Computed values

vacuum-separated Hf0.5Zr0.5O2 (001) slab containing 6 cation planes and constructed from the antipolar orthorhombic structure (space group Pbca), Miller indices referred to a 10.0 × 5.2 × 5.1 Å cell, alternating Hf and Zr planes, under -1.5% biaxial strain, clean surfaces by LDA on r2SCAN+rVV10 geometries (remark: not checked against measurements; it may have no barrier to the lower form; only metastable) → surface energy γ (mean of both faces, relative to the equally strained crystal) 1.96 J/m2, relative energy (unstrained monoclinic P21/c bulk taken as zero) 546.6 meV per cation, magnitude of the vacuum-level offset between the two faces 0.00 eV